Simulation summary

a-Ga-Zn-O (cation ratio Ga:Zn = 1:5), O atom (bonded to 1 Ga and 3 Zn; 3.92 Å from the defect) at interstitial H (charge -1; as a hydroxyl; nearest metals Zn at 2.5 Å, Zn at 2.6 Å, Zn at 2.7 Å, Zn at 2.8 Å and Zn at 2.9 Å) by LAK on r2SCAN geometries (remark: such values missed their lab check; a learned potential made the glass; metals trap two of the electrons, and in HSE06 such forms are almost never as stable as charge +1; includes a lasting rearrangement of the glass) => C_Q (e²qQ/h) of ¹⁷O 3.22 MHz
amorphous In-Zn oxide (In:Zn = 5:1), O atom (bonded to 3 In and 1 Zn; 2.96 Å from the defect) at two interstitial H from a split H2 (charge 0; as one H on metal and a hydroxyl; the metals nearest to either H are In at 1.8 Å, Zn at 2.3 Å, Zn at 2.4 Å, In at 2.8 Å and In at 2.8 Å) by LAK on r2SCAN geometries (remark: such values missed their lab check; a learned potential made the glass) => C_Q (e²qQ/h) of ¹⁷O 2.24 MHz
amorphous 1:1:4 indium-gallium-zinc oxide, O atom (bonded to 1 Ga and 3 Zn; 3.57 Å from the defect) at interstitial H (charge -1; as H on metal; nearest metals Zn at 1.6 Å, Zn at 1.7 Å, Ga at 3.0 Å, Ga at 3.1 Å and Zn at 3.6 Å) by r2SCAN meta-GGA (remark: such values missed their lab check; a learned potential made the glass; usually not the lowest form at this charge; the sign means little, as η is near 1) => C_Q (e²qQ/h) of ¹⁷O -1.63 MHz, asymmetry parameter η of the electric field gradient tensor 0.97
amorphous 1:3:6 indium-gallium-zinc oxide, O atom (bonded to 1 In and 3 Zn at 1.95 to 2.16 Å), quenched, defect-free, sample ID 5 by r2SCAN with semicore states (remark: such values missed their lab check; a learned potential made the glass) => C_Q (e²qQ/h) of ¹⁷O 2.07 MHz
amorphous In-Zn oxide (In:Zn = 2:1), O atom (bonded to 2 In and 2 Zn; 3.69 Å from the defect) at an O vacancy holding one H (charge +1; as H on metal; the missing O was bonded to 3 In and 1 Zn; nearest metals In at 2.1 Å, Zn at 2.4 Å, In at 2.6 Å, In at 2.7 Å and In at 3.0 Å) by r2SCAN meta-GGA (remark: such values missed their lab check; a learned potential made the glass; includes a lasting rearrangement of the glass; the sign means little, as η is near 1) => C_Q (e²qQ/h) of ¹⁷O 2.93 MHz, asymmetry parameter η of the electric field gradient tensor 0.92
a-In-Ga-O (cation ratio In:Ga = 1:5), O atom (bonded to 1 In and 2 Ga; 3.77 Å from the defect) at interstitial H (charge -1; as a hydroxyl; nearest metals Ga at 2.4 Å, Ga at 2.7 Å, In at 2.7 Å, Ga at 2.8 Å and In at 3.2 Å) by r2SCAN meta-GGA (remark: such values missed their lab check; a learned potential made the glass; it may ionize in a larger cell; metals trap two of the electrons, and in HSE06 such forms are almost never as stable as charge +1) => C_Q (e²qQ/h) of ¹⁷O 3.86 MHz, asymmetry parameter η of the electric field gradient tensor 0.31
amorphous 2:3:1 indium-gallium-zinc oxide, O atom (bonded to 1 In and 2 Ga; 2.74 Å from the defect) (the lower in coupling of 2 such) at interstitial H (charge -1; as H on metal; nearest metals In at 1.9 Å, In at 2.0 Å, Ga at 3.0 Å, Ga at 3.2 Å and In at 3.4 Å) by LAK on r2SCAN geometries (remark: such values missed their lab check; a learned potential made the glass; the structure isn't a minimum in HSE06; usually not the lowest form at this charge) => C_Q (e²qQ/h) of ¹⁷O 3.59 MHz
amorphous Ga-Zn oxide (Ga:Zn = 1:1), O atom (bonded to 2 Ga and 2 Zn; 3.94 Å from the defect) at interstitial H (charge -1; as a hydroxyl; nearest metals Zn at 2.2 Å, Zn at 2.5 Å, Ga at 2.7 Å, Ga at 2.8 Å and Ga at 3.0 Å) by HSE06 on r2SCAN geometries (remark: such values missed their lab check; a learned potential made the glass; metals trap two of the electrons; the sign means little, as η is near 1) => C_Q (e²qQ/h) of ¹⁷O -2.55 MHz
a-In-Ga-O (cation ratio In:Ga = 2:1), O atom (bonded to 3 In; 2.88 Å from the defect) at an O vacancy holding one H (charge -1; as H on metal; the missing O was bonded to 2 In and 1 Ga; nearest metals Ga at 1.8 Å, In at 2.0 Å, In at 2.4 Å, In at 3.4 Å and In at 3.5 Å) by HSE06 on r2SCAN geometries (remark: such values missed their lab check; a learned potential made the glass; it may ionize in a larger cell; metals trap two of the electrons, and in HSE06 such forms are almost never as stable as charge +1; includes a lasting rearrangement of the glass) => C_Q (e²qQ/h) of ¹⁷O 5.19 MHz
amorphous Ga-Zn oxide (Ga:Zn = 5:1), O atom (bonded to 3 Ga; 2.66 Å from the defect) (the lower in coupling of 2 such) at an O vacancy holding two H (charge 0; as two H on metals; the missing O was bonded to 3 Ga; nearest metals Ga at 1.7 Å, Ga at 1.9 Å, Ga at 2.3 Å, Ga at 3.3 Å and Ga at 3.4 Å) by HSE06 on r2SCAN geometries (remark: such values missed their lab check; a learned potential made the glass) => C_Q (e²qQ/h) of ¹⁷O 4.08 MHz
a-In-Ga-O (cation ratio In:Ga = 3:1), O atom (bonded to 3 In; 3.42 Å from the defect) at an O vacancy (charge 0; the missing O was bonded to 2 In and 1 Ga; nearest metals In at 1.6 Å, Ga at 1.6 Å, In at 2.3 Å, In at 3.2 Å and Ga at 3.5 Å) by HSE06 on r2SCAN geometries (remark: such values missed their lab check; a learned potential made the glass) => C_Q (e²qQ/h) of ¹⁷O 6.44 MHz
amorphous In-Ga oxide (In:Ga = 1:2), O atom (bonded to 4 In; to 3 In without the defect; 3.57 Å from the defect) at interstitial H (charge -1; as a hydroxyl; nearest metals Ga at 2.3 Å, In at 2.5 Å, In at 2.5 Å, In at 2.8 Å and Ga at 3.1 Å) by LAK on r2SCAN geometries (remark: such values missed their lab check; a learned potential made the glass; metals trap two of the electrons, and in HSE06 such forms are almost never as stable as charge +1; includes a lasting rearrangement of the glass) => C_Q (e²qQ/h) of ¹⁷O 1.84 MHz
amorphous Ga2O3, O atom (bonded to 3 Ga at 1.81 to 1.99 Å), defect-free, quenched sample 7 by LAK on r2SCAN geometries (remark: such values missed their lab check; a learned potential made the glass) => C_Q (e²qQ/h) of ¹⁷O 4.32 MHz
amorphous 1:4:1 indium-gallium-zinc oxide, O atom (bonded to 1 In and 2 Ga; 3.37 Å from the defect) at an O vacancy (charge +2; the missing O was bonded to 3 Ga; nearest metals Ga at 1.6 Å, Ga at 2.3 Å, Ga at 3.0 Å, Ga at 3.2 Å and Ga at 3.3 Å) by r2SCAN meta-GGA (remark: such values missed their lab check; a learned potential made the glass; includes a lasting rearrangement of the glass) => C_Q (e²qQ/h) of ¹⁷O 4.01 MHz, asymmetry parameter η of the electric field gradient tensor 0.30
amorphous In-Zn oxide (In:Zn = 1:3), O atom (bonded to 3 Zn; 3.10 Å from the defect) at an O vacancy with one H 3.4 Å away (charge -1; as H on metal; the missing O was bonded to 4 Zn; the metals nearest to the vacant site are In at 1.8 Å, Zn at 1.9 Å, Zn at 1.9 Å, Zn at 2.7 Å and Zn at 3.1 Å) by LAK on r2SCAN geometries (remark: such values missed their lab check; a learned potential made the glass; it may ionize in a larger cell; metals trap two of the electrons, and in HSE06 such forms are almost never as stable as charge +1) => C_Q (e²qQ/h) of ¹⁷O 3.36 MHz
amorphous 5:1:6 indium-gallium-zinc oxide, O atom (bonded to 1 In and 3 Zn; 2.96 Å from the defect) at an O vacancy with one H 3.7 Å away (charge -1; as H on metal; the missing O was bonded to 2 In and 2 Zn; the metals nearest to the vacant site are Zn at 1.8 Å, In at 2.0 Å, Zn at 2.3 Å, In at 2.7 Å and In at 3.4 Å) by r2SCAN meta-GGA (remark: such values missed their lab check; a learned potential made the glass; it may ionize in a larger cell; metals trap two of the electrons, and in HSE06 such forms are almost never as stable as charge +1; the sign means little, as η is near 1) => C_Q (e²qQ/h) of ¹⁷O -2.36 MHz, asymmetry parameter η of the electric field gradient tensor 0.94